DFT results

DFT-HSE06 gives K<sub>3</sub>H<sub>2</sub>GeNO<sub>3</sub> [P-1] a calculated widest DOS gap near the Fermi level E<sub>F</sub> of 4.891 eV and a calculated energy separation between the highest filled and lowest empty states of 4.891 eV. DFT-PBEsol gives a neutral vacant Cd site (next to 1 S and 3 Se) in Cd<sub>2</sub>ZnS<sub>2</sub>Se [P3m1] (cell size N<sub>atoms</sub> = 24) a calculated widest DOS gap near the Fermi level E<sub>F</sub> of 0.925 eV and a calculated energy separation between the highest filled and lowest empty states of 0.000 eV. DFT-HSE06 predicts that In incorporated on the Ga sublattice in GaAs (substituted fraction x = 1/27) has a calculated widest DOS gap near the Fermi level E<sub>F</sub> of 1.455 eV and a calculated energy separation between the highest filled and lowest empty states of 1.455 eV. Experimentally, undoped GaAs (cubic, F-43m) has a band gap of 1.4 eV (298 K). vdW-DF2 gives Co incorporated on the Be sublattice in orthorhombic BeSiN<sub>2</sub> (substituted fraction x = 1/8) (remark: doubtful) a calculated widest DOS gap near the Fermi level E<sub>F</sub> of 2.535 eV. DFT-HSE06 gives neutral Ar in an interstitial position in SrSn<sub>2</sub>Te<sub>3</sub> [Pmc2<sub>1</sub>] (cell size N<sub>atoms</sub> = 24) a calculated widest DOS gap near the Fermi level E<sub>F</sub> of 0.926 eV and a calculated energy separation between the highest filled and lowest empty states of 0.926 eV. DFT-HSE06 predicts that Ag<sub>2</sub>O<sub>3</sub> [Fdd2] has a calculated widest DOS gap near the Fermi level E<sub>F</sub> of 1.858 eV and a calculated energy separation between the highest filled and lowest empty states of 1.858 eV. HSEsol predicts that Ge incorporated on the Si sublattice (site 4 of 13) in ordered Sn<sub>0.1875</sub>Si<sub>0.8125</sub> [Pm] (substituted fraction x = 1/26) has a calculated widest DOS gap near the Fermi level E<sub>F</sub> of 0.388 eV and a calculated energy separation between the highest filled and lowest empty states of 0.388 eV. DFT-HSE06 predicts that a neutral Mg vacancy (site 1 of 3) in Mg3CdZn2Te6 [Cm] (36-atom cell) has a calculated widest DOS gap near the Fermi level E<sub>F</sub> of 2.195 eV and a calculated energy separation between the highest filled and lowest empty states of 0.000 eV.